Simulation summary

r²SCAN+rVV10 run on clean InP(110), reaction SiH4(g) → SiH3* + H* (dissociative adsorption; SiH3 goes to the P atom and H to the In atom) at two top atoms that surface each other across a trough (bare In and bare P), 1.47 nm² cell finished: zero-point correction to the barrier height measured from the adsorbed reactants = -0.02 eV, ZPE correction to the TS energy (relative to separated reactants) = 0.01 eV, ΔE_ZPE for reactant adsorption before reaction = 0.03 eV, zero-point correction to the reaction energy (from the separated reactants to the product) = 0.01 eV
r²SCAN molecular dynamics run on aluminum oxide (Al2O3), recoiling Al atom, corundum lattice, primary knock-on atom with 6 bonds to O, 190-atom simulation cell at 0 K, initial velocity along [0.05 0.95 -1 -0.04], 38° off the direction of a bond partner, impact parameter 0.8 Å for the O atom 4.3 Å ahead, one run at a recoil energy of 17.2 eV finished: number of aluminum vacancies remaining = 1, number of oxygen vacancies remaining = 0.00, final N_int + N_off-site + N_antisite = 1, N_repl (same-species replacements) = 0.00, final PKA distance d_final from its starting site = 2.6 Å